Ge-substituted anatase TiO2 (3 Ge on Ti sites per 8 formula units) (single stress-free SQS cell, P2, axes as in undistorted anatase, a ≤ b, mechanically clamped monodomain at 0 K) was studied in r²SCAN+rVV10 with PBEsol's Born charges and ε∞ (remark: this method missed its lab check), where its minimum eigenvalue of the total (electronic + ionic) dielectric tensor equals 18.7, its intermediate principal static dielectric constant equals 24.8 and its maximum static dielectric eigenvalue ε_max equals 29.6.

TiO2 in the rutile structure with Al on 2 of the Ti sites and 1 O site left vacant in 8 formula units ((110)-oriented film constrained to the RuO2 lattice, most stable arrangement tested, Cm phase, ideal rutile frame with a ≤ b, single-domain state at fixed strain and 0 K) was studied in LDA (remark: the same calculation in r2SCAN+rVV10 missed its lab check; the cell is polar, so this may be a frozen ferroelectric's response; undoped rutile TiO2 comes out much too soft), where its minimum eigenvalue of the total (electronic + ionic) dielectric tensor equals 30.8, its intermediate principal static dielectric constant equals 33.0 and its maximum static dielectric eigenvalue ε_max equals 75.8.

Ga-doped SrHfO3 perovskite with 1 Ga on Hf sites and 1 interstitial hydrogen per 8 f.u. (stress-free P1 cell, most stable ordering found, pseudocubic frame with a ≤ b ≤ c, single-domain state at 0 K, strain held fixed) was studied in LDA (remark: the same calculation in r2SCAN+rVV10 missed its lab check), where its minimum eigenvalue of the total (electronic + ionic) dielectric tensor equals 23.6, its intermediate principal static dielectric constant equals 25.2 and its maximum static dielectric eigenvalue ε_max equals 31.9.

rutile-type TiO2 with 2 substitutional Al on the Ti sublattice and 2 interstitial Li per 8-formula-unit cell (lowest in energy of the configurations sampled, zero-stress C2 structure, undistorted rutile axes a ≤ b, monodomain at 0 K with strain held fixed) was studied in r²SCAN+rVV10 with PBEsol's Born charges and ε∞ (remark: this method missed its lab check; undoped rutile TiO2 comes out much too soft), where its minimum eigenvalue of the total (electronic + ionic) dielectric tensor equals 22.0, its intermediate principal static dielectric constant equals 37.5 and its maximum static dielectric eigenvalue ε_max equals 53.8.